Calculated properties

## tetragonal SrTiO3 (I4/mcm), vacancy of Sr, charge -1, spin 1/2, about C1 symmetry, nucleus: Sr with 12 O at 2.62 to 2.87 Å, 2.72 Å from the atom with the most spin
r2SCAN on HSE06 geometries results
remark: this charge is never the stable one; some of the distortion may be the host's own; the isotropic part lacks core polarization
a_iso(⁸⁷Sr): 3.03 MHz
dipolar hyperfine coupling constant T of ⁸⁷Sr (A∥ = a_iso + 2T): -0.03 MHz